Simulation summary

[r2SCAN+D3(BJ)] TiSn2S2Se4 (No. 12), ultrathin sheet, 1 monolayer: calculated direct gap Eg,dir = 0.652 eV
[r²SCAN] Mg4La2PtPd (No. 38), (0 1 0)-oriented surface, slab thickness = 8.5 Å: avg. NN distance rNN = 2.758 Å, slab thickness between the outermost nuclei = 6.566 Å, minimum atomic pair distance r_min = 2.670 Å
[SevenNet-0 (machine-learned potential)] RhCo8 (No. 139): elastic stiffness c44 = 87.06 GPa, Hill-averaged Poisson ratio = 0.361, longitudinal acoustic velocity (polycrystalline average) = 5.363 km/s, isotropic aggregate VS = 2.498 km/s, Debye characteristic temperature from elastic data = 374.2 K
[r²SCAN] RbLaS2 (No. 166), (11-20)-oriented surface, slab thickness = 4.3 Å: VBM depth below vacuum = 4.88 eV
[WC] InAl2As3 (No. 36), (1 1 0)-oriented surface, slab thickness = 12.3 Å: electron affinity = 3.74 eV
[HSE06] ordered K0.5Na0.5C (No. 62), (0 1 0)-oriented surface, slab thickness = 8.2 Å: avg. NN distance rNN = 1.967 Å, slab thickness between the outermost nuclei = 6.087 Å, minimum atomic pair distance r_min = 1.253 Å
[HISS] Ba2YS3 (No. 164), (11-20)-oriented surface, slab thickness = 12.5 Å (remark: doubtful: it includes the strain energy of another functional's geometry): surface energy per unit area = 0.78 J/m^2
[r²SCAN] VSnS3Te (P3m1), neutral S interstitial, 24-atom cell, from the pure elements (remark: doubtful: it includes the strain energy of another functional's geometry): formation enthalpy = 1.67 eV
[HISS] Hf4O (Fdd2), (110) surface, 14.9 Å film: WF = 3.50 eV
[PBEsol+U] Cd3Zn3S5Se (P1): calculated widest gap in the density of states around EF = 0.999 eV, calculated energy gap between occupied and unoccupied states = 0.999 eV
[r2SCAN+SOC] HfZrTiNi4As4 (Pm), Ta substituting for Ti, 1 in 4: electronic DOS in a window of about ±0.4 eV centered on the Fermi energy = 0.392 states/eV per atom
[PET-OMAD-S (machine-learned potential)] Cr (No. 223), Nb at a substitutional site (NbCr) (14-fold site), 1/32 substitution: ΔE_sub = 0.84 eV
[PBEsol] scheelite-type HfGeO4, H substitutional on O (HO), 1/16 substitution: ΔE_sub = 5.05 eV
[HSE06+D3] MgS2C2O6F6 (No. 148), ultrathin sheet, 1 monolayer: cleaving energy = 0.09 J/m^2
[PBEsol+DMFT] Sc2Ti2CBi2 (No. 139), (0 0 1)-oriented surface, slab thickness = 14.9 Å: largest persistent d-electron local moment in the paramagnet = 0.280 Bohr magnetons, largest instantaneous d-shell moment m_inst = 1.639 Bohr magnetons, QP mass enhancement = 1.162
[r²SCAN] AlIn5Sb6 (No. 157): effective mass of electrons = 0.03 mₑ
[r²SCAN] ordered Hf0.5Zr1.5VN3 (No. 2): electronic DOS in a window of about ±0.4 eV centered on the Fermi energy = 0.466 states/eV per atom
[r²SCAN] Ga8PAs4Sb3 (Cm), neutral As vacancy (site 4 of 4), 32-atom cell, from the pure elements: formation enthalpy = 3.22 eV
[PET-OMat-S (machine-learned potential)] Y2CoInGa (No. 8) (remark: doubtful: the cell and its end members may not have kept one structure): alloy formation enthalpy from the C2/m parent compounds Y2CoGa2 and Y2CoIn2 = 27.35 meV per atom
[PBEsol] Cu2ZrSSeTe (No. 2), neutral antisite Se on the Cu sublattice (SeCu) (next to 1 Cu, 2 S, 2 Se and 2 Zr), 24-atom supercell (remark: doubtful: the moment doesn't fit the electron count, so bands are partly filled on this k-mesh): cell spin magnetic moment = 0.726 Bohr magnetons, max. atomic spin moment ms = 0.214 Bohr magnetons
[LDA] Zr2TaVGe2 (No. 71): electronic DOS in a window of about ±0.4 eV centered on the Fermi energy = 0.567 states/eV per atom
[SevenNet-l3i5 (machine-learned potential)] FePt2Ni (No. 99), Mn substitutional on Fe (MnFe), 1/8 substitution (remark: doubtful: it relaxed to a cell whose proportions differ from the given one's by over 8%): ΔE_sub = -0.36 eV
[r²SCAN] TiNb2Mo5 (I4/mmm), V substituting for Ti, 1 in 4: lattice parameter along the a axis = 6.359 Å, unit-cell edge length c = 6.356 Å, ⟨d⟩ from the doped site to its 8 NNs = 2.722 Å, volumetric strain based on volume per atom = -0.427 %
[optPBE-vdW] ZrTa5Al2C4 (No. 164), Ti substitutional on Ta (TiTa) (site 3 of 3), 1/20 substitution: ΔE_sub = -0.85 eV